Relaxed structures from a DFT study of a free-standing (111) film of 5 cation layers cut from monoclinic (P21/c) ZrO2; with 3 NH3 taken up on each face per 49 Å² cell

They can include metastable forms, forms that only their symmetry keeps from distorting, and reference structures, such as a clean host or a free molecule. Many lattices were held, and may come from another functional. Learned potentials proposed many of the starting structures, and made any amorphous part.

A film (18 H, 6 N, 40 O and 20 Zr atoms), relaxed in r2SCAN+rVV10:
84
Lattice="7.3283 0 0 -3.1496 6.743 0 0 0 31.6" pbc="T T F"
H 5.403 0.341 6.998
H 4.476 1.696 7.22
H 3.326 5.041 7.532
H 3.85 0.217 7.561
N 4.701 0.778 7.584
H 4.333 3.779 7.626
H -1.057 3.999 7.605
H 0.585 3.833 7.655
N -0.28 3.634 8.145
N 4.038 4.617 8.119
H -0.368 2.619 8.323
H -2.007 5.707 8.481
O -1.19 6.18 8.864
O -0.285 1.153 9.338
O 1.66 5.436 9.293
O 3.426 2.054 9.588
Zr 5.194 0.642 9.969
Zr 1.644 1.13 10.084
Zr 3.214 4.171 10.152
Zr -0.135 4.755 10.229
O 1.274 3.215 10.61
O 5.27 4.176 10.683
O 0.048 6.642 11.086
O 3.103 5.978 11.252
O 5.503 1.64 11.768
O 1.103 1.002 12.065
O 3.281 3.388 12.231
O -0.139 4.401 12.428
Zr 5.274 3.413 12.741
Zr 1.402 2.979 12.905
Zr 6.533 0.224 13.014
Zr -0.493 6.514 13.156
O -2.391 5.533 13.473
O 1.496 6.554 13.664
O -0.491 2.208 13.872
O 2.395 1.526 14.166
O 1.836 3.991 14.626
O 4.687 3.274 14.837
O -0.427 5.641 15.116
O 3.461 6.693 15.275
Zr -2.352 5.235 15.7
Zr 1.564 5.727 15.678
Zr 6.247 2.061 15.921
Zr 2.835 2.553 15.901
O 4.351 1.095 16.325
O 0.91 2.148 16.485
O 3.124 4.514 16.764
O -1.353 3.797 16.974
O -1.913 6.262 17.435
O 0.975 5.58 17.728
O 6.316 1.235 17.937
O 2.875 2.255 18.128
Zr 0.976 1.275 18.445
Zr 4.429 0.821 18.588
Zr -0.917 4.809 18.695
Zr 2.54 4.375 18.86
O 0.623 3.387 19.173
O 4.531 4.399 19.37
O 2.53 0.042 19.536
O 2.31 6.148 19.833
O 4.708 1.809 20.35
O 0.434 1.146 20.514
O 2.541 3.613 20.918
O -0.791 4.572 20.991
Zr 0.618 3.033 21.371
Zr 4.599 3.616 21.45
Zr -1.161 6.658 21.517
Zr 5.768 0.401 21.632
O 4.386 5.734 22.013
O 6.151 2.35 22.309
O 0.768 6.633 22.261
O 1.674 1.608 22.735
H 2.492 2.081 23.118
H 0.848 5.168 23.279
N 3.771 3.168 23.479
N 0.754 4.153 23.458
H -0.12 3.959 23.936
N 6.253 0.262 24.018
H -0.228 0.829 24.047
H 1.52 3.784 24.009
H 3.461 4.003 23.969
H 4.481 2.751 24.074
H 3.334 6.088 24.38
H 5.546 0.693 24.602

A film (18 H, 6 N, 40 O and 20 Zr atoms), relaxed in r2SCAN+rVV10:
84
Lattice="7.3283 0 0 -3.1496 6.743 0 0 0 31.6" pbc="T T F"
H 5.792 1.198 7.022
H 4.277 0.574 7.066
N 4.921 1.193 7.542
H 4.508 2.128 7.54
H 0.189 3.832 7.465
H 3.336 4.853 7.633
H -1.426 3.779 7.884
H -0.408 6.286 7.935
O 3.986 4.344 8.128
N -0.472 3.555 8.181
H -1.948 5.815 8.275
H -0.376 2.548 8.4
N -1.1 6.226 8.671
O 1.67 5.444 9.192
O -0.241 1.089 9.36
O 3.483 2.025 9.626
Zr 5.204 0.629 9.933
Zr 1.687 1.134 10.083
Zr 3.246 4.154 10.102
Zr -0.104 4.731 10.187
O 1.309 3.207 10.56
O 5.28 4.235 10.653
O 0.056 6.613 11.063
O 3.051 5.934 11.238
O 5.54 1.638 11.726
O 1.114 0.985 12.054
O 3.303 3.357 12.192
O -0.118 4.376 12.397
Zr 5.289 3.401 12.716
Zr 1.422 2.967 12.885
Zr 6.543 0.205 12.978
Zr -0.48 6.494 13.129
O -2.381 5.514 13.443
O 1.504 6.556 13.643
O -0.479 2.195 13.848
O 2.408 1.508 14.146
O 1.861 3.981 14.595
O 4.701 3.258 14.807
O -0.412 5.614 15.085
O 3.476 6.678 15.245
Zr -2.34 5.219 15.672
Zr 1.579 5.716 15.652
Zr 6.263 2.046 15.891
Zr 2.852 2.537 15.876
O 4.366 1.08 16.3
O 0.924 2.14 16.459
O 3.139 4.501 16.737
O -1.345 3.78 16.948
O -1.894 6.249 17.404
O 0.989 5.566 17.701
O 6.333 1.216 17.908
O 2.891 2.241 18.101
Zr 0.991 1.26 18.417
Zr 4.445 0.807 18.562
Zr -0.903 4.793 18.666
Zr 2.553 4.362 18.833
O 0.638 3.373 19.146
O 4.545 4.389 19.343
O 2.545 0.028 19.507
O 2.323 6.134 19.807
O 4.725 1.798 20.322
O 0.45 1.133 20.486
O 2.557 3.598 20.891
O -0.777 4.559 20.964
Zr 0.633 3.021 21.345
Zr 4.613 3.604 21.423
Zr -1.146 6.644 21.487
Zr 5.783 0.389 21.606
O 4.4 5.721 21.986
O 0.783 6.622 22.234
O 6.166 2.338 22.283
O 1.688 1.594 22.707
H 2.504 2.067 23.091
H 0.864 5.156 23.25
N 0.775 4.142 23.429
N 3.787 3.156 23.454
H -0.092 3.943 23.915
H 3.489 3.992 23.948
N 6.271 0.251 23.991
H -0.21 0.815 24.017
H 4.498 2.732 24.043
H 1.549 3.776 23.972
H 3.35 6.076 24.352
H 5.566 0.683 24.578

A film (18 H, 6 N, 40 O and 20 Zr atoms), relaxed in r2SCAN+rVV10:
84
Lattice="7.3283 0 0 -3.1496 6.743 0 0 0 31.5" pbc="T T F"
H 4.289 0.562 7.04
H 5.795 1.206 7.005
H 0.183 3.833 7.444
N 4.922 1.191 7.519
H 4.498 2.121 7.514
H 3.335 4.858 7.613
H -1.43 3.78 7.865
H -0.408 6.29 7.912
O 3.985 4.348 8.106
N -0.477 3.556 8.161
H -1.948 5.817 8.253
H -0.379 2.55 8.38
N -1.1 6.228 8.649
O 1.668 5.445 9.169
O -0.241 1.088 9.338
O 3.482 2.027 9.602
Zr 5.202 0.631 9.911
Zr 1.686 1.137 10.06
Zr 3.245 4.156 10.079
Zr -0.105 4.734 10.164
O 1.308 3.209 10.537
O 5.278 4.24 10.632
O 0.055 6.617 11.041
O 3.045 5.934 11.218
O 5.542 1.642 11.701
O 1.112 0.987 12.032
O 3.302 3.353 12.169
O -0.119 4.379 12.374
Zr 5.287 3.404 12.693
Zr 1.42 2.97 12.863
Zr 6.54 0.208 12.955
Zr -0.482 6.496 13.107
O -2.385 5.516 13.42
O 1.5 6.567 13.623
O -0.481 2.199 13.825
O 2.399 1.509 14.129
O 1.868 3.989 14.569
O 4.698 3.26 14.784
O -0.413 5.607 15.06
O 3.474 6.683 15.22
Zr -2.344 5.224 15.647
Zr 1.575 5.721 15.632
Zr 6.261 2.048 15.868
Zr 2.851 2.543 15.853
O 4.362 1.084 16.28
O 0.92 2.16 16.44
O 3.137 4.508 16.716
O -1.362 3.779 16.931
O -1.891 6.258 17.371
O 0.987 5.569 17.674
O 6.336 1.2 17.877
O 2.892 2.252 18.08
Zr 0.99 1.271 18.393
Zr 4.445 0.816 18.545
Zr -0.913 4.797 18.637
Zr 2.548 4.365 18.806
O 0.626 3.388 19.126
O 4.532 4.415 19.331
O 2.544 0.038 19.468
O 2.292 6.126 19.799
O 4.789 1.834 20.281
O 0.451 1.151 20.459
O 2.556 3.529 20.868
O -0.802 4.559 20.962
Zr 0.611 3.034 21.334
Zr 4.588 3.613 21.421
Zr -1.18 6.632 21.439
Zr 5.781 0.395 21.589
O 4.352 5.741 21.897
O 0.747 6.681 22.162
O 6.166 2.323 22.33
N 1.605 1.54 22.851
H 0.884 5.218 23.119
H 2.452 1.95 23.248
N 0.98 4.212 23.338
O 3.85 3.421 23.394
H 0.911 1.478 23.586
H 1.933 3.988 23.636
H 4.498 2.908 23.887
H 3.336 5.641 23.983
N 2.912 6.571 23.981
H 0.319 3.935 24.054
H 6.694 0.456 24.463
H 2.038 6.554 24.495
